| Compound | Symmetry | Case | Functional | Remark | top zone-centre optical mode [cm^-1] |
|---|---|---|---|---|---|
| ordered Mg0.5Zn0.5Se | No. 186 | +3.6% equibiaxial strain in (0001), other strain components zero | PET-OMat-S+D3(BJ) (machine-learned potential) | without LO-TO splitting | 305 |
| La2TiBiO6 | P4/mmm | - | MACE-MPA-0 (machine-learned potential) | without LO-TO splitting | 681 |
| L10 NiFe | No. 123 | uniaxial strain ε = -1.6% along [001] | SevenNet-0 (machine-learned potential) | without LO-TO splitting | 286 |
| Mg3SeTe2 | No. 156 | - | PET-OMat-S+D3(BJ) (machine-learned potential) | without LO-TO splitting | 318 |
| Na4HgAs2 | No. 166 | lattice fixed to that of Na4HgP2 | r2SCAN | without LO-TO splitting | 250 |
| hexagonal K3Bi | No. 194 | lattice fixed to that of K3Sb | CHGNet 0.3.0+D3(BJ) (machine-learned potential) | without LO-TO splitting | 122 |
| ordered Cs0.5K0.5 | No. 221 | -3% equibiaxial strain in (001) | PET-OMat-S (machine-learned potential) | without LO-TO splitting | 57 |
| Zn5HgS6 | No. 156 | - | SevenNet-0 (machine-learned potential) | without LO-TO splitting | 305 |
| ScCrH2 | No. 47 | uniaxial strain ε = -1% along [001] | MACE-MPA-0 (machine-learned potential) | without LO-TO splitting | 1364 |
| BaLa3P3S | P-6m2 | - | PET-OMat-S (machine-learned potential) | without LO-TO splitting | 257 |
| MnCo6Ni5 | P3m1 | - | PET-OMat-S (machine-learned potential) | without LO-TO splitting | 290 |
| LaI2 | I4/mmm | - | PBE+D3(BJ) | without LO-TO splitting | 125 |